PdNi₂In (space group P4/mmm, tetragonal) by DFT (PBEsol) -> lowest Γ-point phonon frequency excluding acoustic modes (imaginary reported as negative) 119.5 cm⁻¹
Sc₃BiSeTe₅ (space group Cm, monoclinic), +2% (100) biaxial strain by r2SCAN+rVV10 -> computed E_gap 0.90 eV
ordered Sn₀.₃₇₅Si₀.₆₂₅ (space group R3m, rhombohedral) by rev-vdW-DF2 (remark: without LO-TO splitting) -> highest phonon wavenumber at q = 0 (without LO–TO splitting) 450 cm⁻¹
ScGaAl₂N₄ (space group P3m1, trigonal), 3 GPa by DFT (PBEsol) -> V/N 11.4 Å³/atom
MgGeTeO6 (space group P312) by DFT (PBEsol) -> bulk modulus K 129 GPa
Sc2GeS (space group R-3m), on the lattice of Sc2SiS by DFT (PBEsol) -> electronic DOS in a window of about ±0.2 eV centered on the Fermi energy 0.357 states/eV per atom, Fermi velocity averaged over the Fermi surface 4.006 10⁵ m/s
NaBiTi₂O₆ (space group Pmm2, orthorhombic) by TASK (remark: doubtful) -> mh* (harmonic average over directions) 1.425 m₀
Ti₂PtS₄Se₂ (space group P3m1, trigonal) by optB88-vdW (remark: doubtful: it includes the strain energy of another functional's geometry) -> ΔEf -1.08 eV/atom
LiHfIrGe (space group F4̄3m, cubic), +1.5% [001]/[110] shear strain by WC -> computed E_gap 0.93 eV
InGaSbAs (space group P4/nmm, tetragonal) by BLYP (remark: doubtful) -> electronic DOS in a window of about ±0.2 eV centered on the Fermi energy 0.354 states/eV per atom
YZnSn2 (space group P4/nmm), -0.5% biaxial strain in the (001) plane by r2SCAN meta-GGA -> strain component in the direction normal to (001) 0.491 %
Mg₂Pt₆C (space group Fm3̄m, cubic), in the Mg₂Rh₆C lattice by HSE06 hybrid DFT -> electronic DOS in a window of about ±0.2 eV centered on the Fermi energy 0.071 states/eV per atom
Ba₂ScO₃F (space group P4/nmm, tetragonal), under uniaxial strain of -1.6% in the [001] direction by DFT (PBEsol) -> V/N 16.2 Å³/atom
Al₃PBi₂ (space group P3m1, trigonal) by LAK -> V/N 29.3 Å³/atom
PtCuAl (space group Ama2, orthorhombic) by HSE06 hybrid DFT -> ΔEf -0.69 eV/atom
BaV2P2 (space group I4/mmm) by HSE06 hybrid DFT (remark: without LO-TO splitting) -> highest phonon wavenumber at q = 0 (without LO–TO splitting) 382 cm⁻¹
Cu₃AsTe₄ (space group I4̄2m, tetragonal), under uniaxial strain of +2% in the [100] direction by HSE06 hybrid DFT -> computed E_gap 0.00 eV
CoNiSi₂ (space group Pmn2₁, orthorhombic) by r2SCAN meta-GGA -> electronic DOS in a window of about ±0.2 eV centered on the Fermi energy 0.299 states/eV per atom
Sn4Se3S5 (space group Cm) by HSE06+D3(BJ) -> ΔEf -0.55 eV/atom
LaScPd₂ (space group P4/mmm, tetragonal) by DFT-LDA -> electronic DOS in a window of about ±0.2 eV centered on the Fermi energy 0.966 states/eV per atom, Fermi velocity averaged over the Fermi surface 4.100 10⁵ m/s
Al₃PAsSb (space group Cm, monoclinic) by optPBE-vdW -> conduction-band effective mass 0.35 m₀
Sr5MgS6 (space group C2/m), -1.2% uniaxial strain along [010] by PET-OMat-S (machine-learned potential) -> V/N 26.1 Å³/atom
Ga2Al2N3As (space group Cmm2) by HISS -> lowest Γ-point phonon frequency excluding acoustic modes (imaginary reported as negative) 149.2 cm⁻¹
Rb₂CaMgF₆ (space group Fm3̄m, cubic), 4.5 GPa by HSE06 hybrid DFT -> computed E_gap 9.55 eV
RbKPb₂Sb₂ (space group P4mm, tetragonal) by r2SCAN meta-GGA -> electronic DOS in a window of about ±0.2 eV centered on the Fermi energy 0.331 states/eV per atom
Ta₂WNb₂ (space group I4mm, tetragonal) by DFT (PBEsol) -> ρλ figure of merit for basal-plane transport 4.601 10⁻¹⁶ Ω m², (ρλ)_c 6.453 10⁻¹⁶ Ω m², Poisson's ratio (Voigt–Reuss–Hill average) 0.388, polycrystalline longitudinal elastic wave velocity vl 4.481 km/s, speed of sound (shear waves, polycrystal) 1.916 km/s, θD from the mean sound velocity 250.1 K
BaSr₂Tl₃S₃Cl₃ (space group Cm, monoclinic) by r2SCAN+rVV10 -> conduction-band effective mass 0.35 m₀
Nb₃Rh (space group Fm3̄m, cubic) by r2SCAN meta-GGA -> bulk modulus K 209 GPa
Ga2SeSTe (space group Cc) by PET-OMAD-S (machine-learned potential) -> V/N 26.6 Å³/atom
CoAlGe (space group P4/nmm, tetragonal), +1% (110) biaxial strain by DFT-LDA -> computed E_gap 0.00 eV
MgHf₂Au₃ (space group P4/mmm, tetragonal) by DFT (PBEsol) -> V/N 18.3 Å³/atom
V₂NbCN₂ (space group Imm2, orthorhombic) by r2SCAN meta-GGA -> λe-ph 0.311, mean free path of electrons at room temperature 7.355 nm